scalar-relativistic ωB97M-V predicts that an isolated pair of neutral Ti and Hg atoms (lowest electronic state found, spin-unrestricted) (remark: unlike r2SCAN's) has a difference between the numbers of majority- and minority-spin electrons at 2.6 Å of 2. rev-vdW-DF2 predicts that the band of the bend of CH bonded to two C (mixed with the C-C stretch of CH bonded to two C; the 3rd highest in wavenumber of 7 such; one mode per cell) at the reacting site after the step O-H* + SiPh(OMe)3 → O-SiPh(OMe)2* + MeOH on Q³ α-cristobalite SiO2(101) surface (4.9 SiOH nm⁻²) (1.6 nm² cell) (remark: such values missed their lab check in r2SCAN+rVV10; the product may have lower forms) has a harmonic wavenumber of 1067 1/cm. DFT (r2SCAN) gives an Ir substitutional on Si in β-silicon nitride in P6_3/m (net spin 1 μB at charge -4 and 0 μB at charge -5) (remark: an unsure charge correction) a ΔQ (-4/-5) of 2.13 amu^½ Å and a maximum ionic displacement between the -4 and -5 charge states of 0.13 Å. DFT (r2SCAN) gives an In atom (bonded to 5 O; 3.46 Å from the defect) at an O vacancy holding one H (charge +1; as H on metal; the missing O was bonded to 1 In, 1 Ga and 1 Zn; nearest metals Ga at 1.9 Å, Zn at 2.3 Å, In at 2.6 Å, Zn at 3.0 Å and In at 3.5 Å) in amorphous phase of In-Ga-Zn-O with 4:2:3 cation stoichiometry (remark: not checked against measurements; a learned potential made the glass; without the cell's charged background, about 0.2 eV higher per unit of positive charge; with the core hole its sign may differ) an initial-state In 1s core-level binding energy shift relative to the In average in the defect-free film of -0.09 eV and an In 1s binding energy shift in the initial-state approximation, relative to the same atom without the defect of 0.02 eV.